an isolated pair of neutral Zn and Se atoms, lowest electronic state found, relative to the separate atoms
functional: scalar-relativistic Hartree-Fock
remark: not checked against measurements
interatomic potential at 2 Å: 0.549 eV
interatomic potential at 2.2 Å: -0.346 eV

isolated C⁰–Au⁰ atom pair, ΔE = E_pair − ΣE_atom, lowest electronic state identified
functional: scalar-relativistic ωB97M-V
remark: not checked against measurements
interatomic potential at 0.5 Å: 747.5 eV
interatomic potential at 0.6 Å: 419.6 eV
interatomic potential at 0.7 Å: 237.3 eV
interatomic potential at 0.8 Å: 135.7 eV
interatomic potential at 0.9 Å: 78.60 eV
interatomic potential at 1 Å: 45.64 eV